1. Ba3MnTi2O9 (P-3m1): r²SCAN+U shifted to the HSE06 gap onset of direct absorption at 1 per μm 3.09 eV, calculated onset above band gap 0.19 eV, onset of direct absorption at 10 per μm 3.23 eV, direct absorption at 589 nm 0.00 per μm, efficiency of an ideal solar cell 0.5 μm thick by direct absorption 3.4 %